When the aqueous conversion of [GeCl(OH)3] (tetrahedral, singlet) to [GeCl(OH)3(H2O)] (trigonal bipyramidal, singlet) (balanced with H2O(l)) is calculated with LC-ωPBE-D3(BJ)/SMD//B3LYP-D4 with no outer waters (remark: not checked against measurements), the standard Gibbs energy change at 25 °C is 20.3 kJ/mol. We ran PBEsol ΔSCF on r2SCAN+rVV10 geometries on a C atom (bonded to 3 H and N; one of 4 alike) of intact adsorbed SiH2(NMe2)2 on bare CoSi2(111), ending in a Si-Co-Si trilayer (coverage 0.91 per nm²) (remark: its lab check passed, but had no case like this; partly dissociated, with a bond stretched by over 18%) and found that its core-level C 1s binding energy (from the Fermi level, calibrated to one measured line) is 285.26 eV. We ran DFT (r2SCAN) on hexagonal LaPdHg in P-62m (r2SCAN-relaxed structure) and found that its product ρλ of resistivity and mean free path (constant mean free path, along a) is 22.7 ×10⁻¹⁶ Ω m², its product ρλ of resistivity and mean free path (constant mean free path, along c) is 11.9 ×10⁻¹⁶ Ω m² and its product ρλ of resistivity and mean free path (constant mean free path, from the conductivity's mean over directions) is 17.4 ×10⁻¹⁶ Ω m². We ran DFT (r2SCAN) on the vacancy–H complex (Vac<sub>Sn</sub>–H<sub>i</sub>) in rutile tin dioxide (charge -3, atom: O with 2 Sn at 1.93 to 1.95 Å, 2.2 Å from the defect) and found that its Bader charge of O (ground state) is -1.25 e and its change in the Bader charge of O (from the perfect crystal) is 0.04 e. When a Ga atom (neighbours O at 1.86, 1.86, 1.88 and 1.92 Å; nearest metal Ga at 2.81 Å; 2.28 Å from the defect) at an O vacancy (charge +1; the missing O was bonded to 3 Ga; nearest metals Ga at 1.9 Å, Ga at 2.3 Å, Ga at 2.9 Å, Ga at 3.2 Å and Ga at 3.5 Å) in amorphous Ga<sub>2</sub>O<sub>3</sub> (a-Ga<sub>2</sub>O<sub>3</sub>) is calculated with LAK on r2SCAN geometries (remark: a learned potential made the glass; this form is never the stable one in HSE06), the net s spin on the atom (in its PAW sphere) is 0.000 electrons, the net p spin on the atom (in its PAW sphere) is 0.000 electrons and the net d spin on the atom (in its PAW sphere) is 0.003 electrons. We ran ωB97M-V/C-PCM//B3LYP-D4 with no outer waters and a literature proton hydration energy on the reaction [Cr(OH)<sub>2</sub>(H<sub>2</sub>O)<sub>4</sub>]⁺(aq) ⇌ [Cr(OH)<sub>3</sub>(H<sub>2</sub>O)<sub>3</sub>](aq) + H⁺(aq) (remark: the same calculation in ωB97M-V/SMD missed its lab check) and found that its pKa at 25 °C is 5.7. When SrHgPb in P63mc (r2SCAN structure) is calculated with LAK, the mean Fermi velocity is 6.05 ×10⁵ m/s. We ran r2SCAN + Boltzmann transport with a constant mean free path on orthorhombic LuRuGe in Pnma (after r2SCAN structural relaxation, unit cell with b < a < c) (remark: not checked against measurements) and found that its transverse orbital magnetoresistance Δρ/ρ (averaged over three axes, with field times mean free path at 100 T nm) is 1.5 %, its transverse orbital magnetoresistance Δρ/ρ (averaged over three axes, with field times mean free path at 1000 T nm) is 45 %, its longitudinal orbital magnetoresistance Δρ/ρ (averaged over three axes, with field times mean free path at 100 T nm) is 0.89 % and its longitudinal orbital magnetoresistance Δρ/ρ (averaged over three axes, with field times mean free path at 1000 T nm) is 18 %. We ran DFT-PBEsol on ZrO<sub>2</sub>, polar orthorhombic phase (Pca21) ((101) epitaxial film, in-plane biaxial strain +3%) (remark: not checked against measurements) and found that its mean static permittivity (at fixed strain) is 33.1, its static permittivity normal to the film (at fixed strain) is 30.6, its mean optical permittivity is 5.51, its static permittivity along the long axis a (at fixed strain) is 23.4, its static permittivity along b (at fixed strain) is 37.1 and its static permittivity along the polar axis c (at fixed strain) is 38.6. We ran LAK + Boltzmann transport with a constant mean free path on TaNiB in Cmcm (r2SCAN structure, axes c < a < b) (remark: the same calculation in r2SCAN missed its lab check; a component's sign depends on the scattering that is assumed; so anisotropic that a polycrystal's value can lie far from the mean) and found that its ordinary weak-field Hall coefficient at 295 K (negative if electron-like) (field along a) is 2.26 ×10⁻¹⁰ m³/C, its ordinary weak-field Hall coefficient at 295 K (negative if electron-like) (field along b) is 4.08 ×10⁻¹⁰ m³/C, its ordinary weak-field Hall coefficient at 295 K (negative if electron-like) (field along c) is -0.471 ×10⁻¹⁰ m³/C and its ordinary weak-field Hall coefficient at 295 K (negative if electron-like) (averaged over directions) is 1.96 ×10⁻¹⁰ m³/C. When the gas-phase reaction e + Ir(CO)<sub>2</sub>(NO) → NO⁺ + Ir(CO)<sub>2</sub> + 2e is calculated with B2GP-PLYP-D3(BJ)//ωB97X-D3(BJ) (remark: not checked against measurements), the thermochemical threshold energy at 0 K is 11.62 eV. We ran r2SCAN+rVV10//rev-vdW-DF2 on H<sub>2</sub> on Si-terminated TiSi(210) (b < c < a setting) (remark: the same calculation in rev-vdW-DF2 missed its lab check) and found that its adsorption energy (negative if bound) is -0.42 eV.